monoclinic TiNbCrMnNi (space group P21/m)
functional: r2SCAN
largest site-resolved magnetic moment: 2.64 Bohr magnetons
μ_0M_s: 0.05 T
magnitude of the spin polarization at the Fermi level: 14 %

RuIrSe4 (space group Pnma)
functional: r2SCAN
formation enthalpy: -0.5 eV atom⁻¹